First-principles data

1. aqueous [Ag(NH2OH)2(H2O)2]⁺, seesaw, singlet, ligand bound by 2 amine N, protonated at O on N ×2; ligand, in any protonation state: hydroxylamine: B3LYP-D4/C-PCM with 12 explicit outer waters mean bond length from Ag to the ligand's amine N 2.197 Å, mean bond length from Ag to water 2.811 Å, number of hydrogen bonds donated to the outer waters 6, number of hydrogen bonds accepted from the outer waters 5